compound	functional	remark	result
Ru(CH2C(CH)CH2)(CO)3 on Ru(0001)	rev-vdW-DF2	a ligand is bound by another atom than usual	net QTAIM charge on the adsorbate -1.23 e; adsorbate-induced work function change, one adsorbate per 1.59 nm² -0.03 eV; ω_max of the adsorbate (harmonic) 3064 1/cm
MoH2(cyclo[C(CHCH3)CHCHCHCH])(EtCp) adsorbed on Mo(110)	rev-vdW-DF2	-	net QTAIM charge on the adsorbate -1.72 e; adsorbate-induced work function change, one adsorbate per 1.75 nm² -1.09 eV; ω_max of the adsorbate (harmonic) 3149 1/cm